Simulation summary

When the reaction ZnEt2 → ZnEt* + Et* (dissociative adsorption) on clean rutile TiO2(110) (1.15 nm² surface cell) is calculated with rev-vdW-DF2//r2SCAN+rVV10 (remark: not checked against measurements; sensitive to the slab's thickness), the adsorption energy before reaction (negative if bound) is -0.75 eV and the reaction energy relative to the separated reactants is -1.07 eV.